Computed values

The reaction SnCl2(g) + H* → SnHCl2* (insertion in a surface bond) at a surface Si atom on H-covered Si(001)-2×1 (2.36 nm² cell) was studied in r²SCAN+rVV10 (remark: not checked against measurements), where its reactant adsorption energy (negative if bound) equals -0.63 eV and its reaction energy relative to the separated reactants equals -0.50 eV.

Within RPBE//r²SCAN+rVV10, the reaction O-Mo(NtBu)2(NMe2)* + H → O-Mo(NtBu)2(NMeCH2)* + H2 (hydrogen abstraction by a radical; following O-H* + Mo(NtBu)2(NMe2)2 → O-Mo(NtBu)2(NMe2)* + HNMe2; the grafted Mo is bonded to one O of the surface) on α-cristobalite SiO2(101) with 4.9 single silanols per nm² (1.63 nm² cell) (remark: not checked against measurements) is found to have an adsorption energy before reaction (negative if bound) of 0.05 eV, a reaction energy from separated reactants to separated products of -0.85 eV, a reaction energy ΔE, separated reactants → adsorbed products (before desorption) of -0.81 eV and a desorption energy of the volatile product of -0.04 eV.